Calculated properties

[r2SCAN] Ti6PdGaN2 in Fm-3m, (110) surface: work function = 3.28 eV
[r2SCAN+rVV10] Re1 Si1 Ta1(210) surface in No. 62: work function = 4.61 eV
[r2SCAN+rVV10] ordered AcTe0.5Se0.5(10-14) surface in No. 166: work function = 2.33 eV
[r2SCAN] ordered Sc0.125Al0.875TiN2(301) surface in No. 2: work function = 2.62 eV
[r2SCAN] C4 Ti3 V1(201) surface in No. 65: work function = 4.15 eV
[r2SCAN] Ce1 Rh1 Zn2(113) surface in No. 63: work function = 3.55 eV
[RPBE] Au1 Pt2(01-11) surface in No. 164: work function = 5.38 eV
[r2SCAN+D4] Ta2 Te1(001) surface in No. 129: work function = 3.74 eV
[r2SCAN] Cu1 Ge2 Pr1(131) surface in No. 63: work function = 3.94 eV
[r2SCAN] Au1 Pd4(013) surface in No. 71: work function = 5.04 eV
[r2SCAN] Cd1 Pt3(100) surface in No. 65: work function = 4.81 eV
[r2SCAN+rVV10] beta-Ta2N(0001) surface: work function = 4.93 eV